Simulation summary

ordered GaP0.2As0.4Sb0.4(100) surface in I-4m2, #119, thickness t = 4.1 Å by GGA-PBEsol => electron affinity 4.0 eV